DFT results

PBEsol (partly with r2SCAN force constants) + T-matrix run on Ga1 In1 O4 Zn1 (R3m), Sr_Zn defect, ordered cell, neutral defect (remark: not checked against measurements; the real, disordered material conducts heat much less well) finished: lowest frequency of resonant phonon scattering, identified from phase shifts, sharp or broad = 2.1 THz
r2SCAN run on amorphous In-Ga-Zn oxide (In:Ga:Zn = 3:2:1), O atom (bonded to 4 In; 3.90 Å from the defect) at an O vacancy (charge 0; the missing O was bonded to 4 In; nearest metals In at 1.7 Å, In at 2.1 Å, In at 2.1 Å, In at 2.3 Å and Ga at 3.3 Å) (remark: such values missed their lab check; a learned potential made the glass) finished: ¹⁷O quadrupole coupling constant (C_Q) = 2.72 MHz, electric-field-gradient (EFG) asymmetry η = 0.75
HSE06 + a hydrogenic model with r2SCAN's band mass run on ordered AlSb0.125As0.875 (F-43m), Na_i defect, chemically ordered alloy (remark: a lower state may be missing; this method missed its lab check) finished: trap level E_t − E_v (+1/0) = 1.63 eV, trap depth E_c − E_t (+1/0) = 0.03 eV
HSE06 on r2SCAN geometries run on a-In-Zn-O (cation ratio In:Zn = 5:1), O atom (bonded to 3 In and 1 Zn; 2.96 Å from the defect) at two interstitial H from a split H2 (charge 0; as one H on metal and a hydroxyl; the metals nearest to either H are In at 1.8 Å, Zn at 2.3 Å, Zn at 2.4 Å, In at 2.8 Å and In at 2.8 Å) (remark: such values missed their lab check; a learned potential made the glass) finished: ¹⁷O quadrupole coupling constant (C_Q) = 2.59 MHz